compound; symmetry; system; theory; result
Al1 Mg1 Y1; P31m, No. 157; Ga substituting for Al (next to 3 Mg and 6 Y), substituted fraction x = 1/9; DFT (r2SCAN); "unit-cell parameter a 7.354 Å; cell parameter along the c axis 4.533 Å; average bond length at the dopant site (9 nearest neighbors) 3.025 Å; volumetric strain based on volume per atom -0.584 %"
As1 Nb1 O4; Pc, No. 7; Cl substituting for O (site 3 of 4), substituted fraction x = 1/16; DFT-LDA; "net magnetic moment of the simulation cell (spin only) 0.999 Bohr magnetons; highest spin moment of any atom 0.309 Bohr magnetons"
NbW; -; (111) film, about 7 Å thick, with Ta for the outermost Nb; HLE17; computed band gap Eg 0.00 eV
Ag4 Ca5 Zn1; P4/mmm, No. 123; -; hybrid DFT (HSE06); density of states within about 0.2 eV of the Fermi energy 0.626 states/eV per atom